Calculated properties

* BiTa2O6F (space group Imma): HSE electron complexity factor (HSE06) 0.9, HSE06 electron effective mass along the lightest direction 0.62 m₀, effective mass m* of electrons along the axis of largest mass from the HSE06 hybrid functional 1.39 m₀, minimum vertical separation between the two lowest conduction bands near the CBM (HSE06) 0.38 eV, assured n-type complexity factor calculated with the HSE06 hybrid functional 0.9, assured m*_DOS,e (HSE06) 0.79 m₀
* CrAl6 (space group #63): r²SCAN volume per atom 16 Å^3/atom
* Tb2Co3Ge5 (010) (space group #72): r²SCAN γ_surf 1.2 J m-2
* Hf2TiO6 (space group #60): r²SCAN, harmonic r2SCAN-calculated lowest optical vibrational frequency at Γ (minus sign for imaginary modes) 63 cm⁻¹, max. phonon frequency at q = 0 (r2SCAN, without NAC) 820 cm⁻¹, lowest r2SCAN vibrational frequency among modes that double the unit cell (negative for an imaginary mode) 37 cm⁻¹, most negative vibrational frequency with the r2SCAN meta-GGA (0 if all frequencies are real) 0 cm⁻¹, max. phonon freq. (r2SCAN) 822 cm⁻¹, r²SCAN mean phonon frequency 369 cm⁻¹
* Na5AuAs2 (space group #194): HSE06 with spin-orbit coupling E_inv (HSE06, negative for inverted bands) 0.99 eV, HSE06 band gap including spin–orbit coupling 0.70 eV, topologically nontrivial band gap calculated with HSE06 0.00 eV
* SrTiN2 (space group #129), temperature: 300: HSE c-axis lattice thermal conductivity at 300 K from the Boltzmann transport equation with HSE06 9.16 W m⁻¹ K⁻¹
* SrTeO4 (space group #60): r²SCAN ΔE_f -2.0 eV/atom
* La2Ir2Ge (space group C2/c): r²SCAN volume per atom 22 Å^3/atom